First-principles data

AlN, Li–Li complex (Li_Al–Li_Al), charge -1, spin 1/2, about C1 symmetry, nucleus: N with 1 N at 1.40 Å, 2 Al at 1.93 to 1.94 Å and 1 Li at 2.03 Å, 1.4 Å from the atom with the most spin
functional: hybrid DFT (HSE06)
remark: the ground state is unsure; the sign means little, as η is near 1
e²Qq/h (¹⁴N): -4.17 MHz
quadrupolar asymmetry parameter η_Q: 0.90

wurtzite GaN in P63mc, Rh on Ga's site, charge 0, spin 1, about C3v symmetry, nucleus: N with 4 Ga at 1.94 to 1.95 Å, 4.93 Å from the atom with the most spin, mean of 6 alike
functional: r²SCAN on HSE06 geometries
e²Qq/h (¹⁴N): -0.18 MHz
site spin magnetisation (Voronoi-cell integration): 0.013 electrons

zinc-blende BN, Cu on B's site, charge 0, spin 1, about C2v symmetry, nucleus: N with 4 B at 1.54 to 1.57 Å, 3.93 Å from the atom with the most spin, mean of 4 alike
functional: r²SCAN on HSE06 geometries
e²Qq/h (¹⁴N): -0.25 MHz
site spin magnetisation (Voronoi-cell integration): 0.017 electrons